TiTa3O6 (R-3)
functional: HSE06 with spin-orbit coupling
theoretical E_gap: 1.3 eV